Calculated properties

F-covered monoclinic HfO2(-111), 18.3 F atoms/nm², reaction Hf* + 4 F* + H(Me2amd)(g) → Hf vacancy + HfF3(Me2amd)(g) + HF(g) (Me2amd = N,N'-dimethylacetamidinate) at a top Hf atom (originally bonded to 6 F; already out on the surface, 6.3 Å from its lattice site), after surface restructuring, in a cell of 1.31 nm²
functional: HSE06-D3(BJ)//r2SCAN+rVV10
remark: r2SCAN+rVV10 missed its lab check on which materials etch; the surface has many rebuilt forms, and lower ones may exist; the surface is metastable, as it has a lower form
overall reaction energy per atom removed: 2.60 eV

bulk solid CaF2 (Fm-3m), etch reaction CaF2(s) + CH3OH(g) → CaF(OCH3)(g) + HF(g)
functional: ωB97M-V//r2SCAN+rVV10
remark: only r2SCAN+rVV10 has a lab check's verdict
overall reaction energy per atom removed: 5.25 eV

bulk solid Sc2O3 (Ia-3), etch reaction 1/2 Sc2O3(s) + 3 CH3OH(g) → Sc(OCH3)3(g) + 1.5 H2O(g)
functional: RPBE//r2SCAN+rVV10
remark: only r2SCAN+rVV10 has a lab check's verdict
overall reaction energy per atom removed: 1.65 eV

bulk solid CoCl2 (R-3m), etch reaction CoCl2(s) + 2 N2H4(g) → CoCl2(N2H4)2(g)
functional: r2SCAN+rVV10
remark: another spin state is close in energy
overall reaction energy per atom removed: -0.37 eV